DFT results

When GeSiC (110) in I4_1md, No. 109 (t_film = 5.9 Å) is calculated with r2SCAN+SOC, the electronic density of states near the Fermi level (within about 0.4 eV) is 0.324 states/eV per atom.
We ran MGGAC on RuNbGe (11-20) in P-6m2, No. 187 (t_film = 6.4 Å) and found that its electronic density of states near the Fermi level (within about 0.2 eV) is 0.830 states/eV per atom.
We ran optB86b-vdW on B19′ PdTi (remark: doubtful: it includes the strain energy of another functional's geometry) and found that its ΔE_f is -0.55 eV per atom.
When a neutral S-site vacancy (V_S) (site 4 of 4) in Zn3Mg2S4Se in Cm, No. 8 (30-atom cell, μ_i = μ_i(pure element)) is calculated with SevenNet-0 (machine-learned potential), the ΔE_f is 4.25 eV.
We ran HSE06 on the (001) surface of TaCuGe in Pnma (7.4 Å film) and found that its calculated VBM–CBM gap is 0.00 eV.
When the (100) surface of TaIr2Ga in I4/mmm (4.0 Å film) is calculated with LDA (remark: doubtful: it includes the strain energy of another functional's geometry), the surface energy γ is 2.80 J m-2.
When neutral antisite Te on the S sublattice (Te_S) in CuScCaS2Te in Cmcm, No. 63 (36-atom supercell) is calculated with r2SCAN, the greatest distance moved by any host atom is 0.261 Å.
When the (100) surface of Sn4GeTe5 in I4 (14.7 Å film) is calculated with LDA, the electron affinity is 4.06 eV.
When a neutral Y-site vacancy (V_Y) in Cu3ScY2 in P4/mmm, No. 123 (24-atom cell, μ_i = μ_i(pure element)) is calculated with PBEsol (remark: doubtful), the ΔE_f is 2.18 eV.
We ran HSE06 on Sn4AgNi2 in R-3m, No. 166 and found that its electronic density of states near the Fermi level (within about 0.2 eV) is 0.273 states/eV per atom.
We ran r2SCAN on CuCo4Sc5 (110) in P4/mmm, No. 123 (t_film = 4.3 Å) and found that its work function is 3.24 eV.
We ran LDA on a neutral In-site vacancy (V_In) (4-fold site) in Ga3In3S8 in Imm2, No. 44 (28-atom cell, μ_i = μ_i(pure element)) (remark: doubtful: it includes the strain energy of another functional's geometry) and found that its ΔE_f is 0.15 eV.
We ran r2SCAN on a neutral Au-on-Cu antisite (4-fold site) in Ba2AuCu3As4 in P-4m2 (40-atom cell) and found that its mean outward NN displacement Δr around the defect is 0.088 Å and its greatest distance moved by any host atom is 0.093 Å.
When a substitutional Hf impurity at the vanadium site (Hf_V) in V2Cu3O8 in P-1, No. 2 (1 out of 4) is calculated with HSE06, the lattice constant a is 5.246 Å, the cell length b is 5.484 Å, the lattice parameter c is 6.572 Å, the average distance from the impurity site to the 4 nearest atoms is 1.971 Å and the relative variation of the volume per atom is -0.868 %.
We ran MS-B86bl on the (11-20) surface of LaNiCuGa in R3m (4.2 Å film) and found that its calculated VBM–CBM gap is 0.00 eV.
When a neutral Ni-site vacancy (V_Ni) (5-fold site) in Ni4GeSi in P4mm, No. 99 (24-atom cell, μ_i = μ_i(pure element)) is calculated with rSCAN (remark: doubtful: it includes the strain energy of another functional's geometry), the ΔE_f is 0.99 eV.
We ran PET-OMat-S (machine-learned potential) on GaFe5Ti4 (110) in P4/mmm, No. 123 (t_film = 8.2 Å) and found that its surface energy γ is 2.31 J m-2.
When φ-Al10Mn3 is calculated with r2SCAN, the ΔE_f is -0.22 eV per atom.
When In substituting for Cu in chalcopyrite CuAlS2 in I-42d (1 in 8) is calculated with r2SCAN+SOC (remark: doubtful: it includes the strain energy of another functional's geometry), the substitution energy is 2.23 eV.
We ran PBEsol on Co2Se3 (0001) in R-3c, No. 167 (t_film = 7.7 Å) and found that its mean nearest-neighbor separation is 2.350 Å, its separation of the film's two opposite outermost atomic planes is 5.070 Å and its shortest interatomic distance d_min is 2.343 Å.
We ran HSE06 on a substitutional Au impurity at the Mg site (Au_Mg) in InZn2Rh4Mg in P4/mmm, No. 123 (1 out of 4) and found that its substitution energy is 2.00 eV.
When a sheet of ZrTe3 in P21/m (2 layers) is calculated with r2SCAN+D3(BJ) (remark: doubtful), the cleavage energy E_cl is 0.37 J m-2.
We ran TASK on a substitutional Cl impurity at the Br site (Cl_Br) in a sheet of ZrS2Br2 (25% Cl doping) (remark: doubtful: the result may have an error that comes from the set-up or the analysis) and found that its ionisation energy is 6.51 eV.
We ran HSE06 on a substitutional Cl impurity at the C site (Cl_C) (site 3 of 3) in Al2TaTi4C3 in R3m, No. 160 (1 out of 12) and found that its electronic density of states near the Fermi level (within about 0.4 eV) is 0.279 states/eV per atom.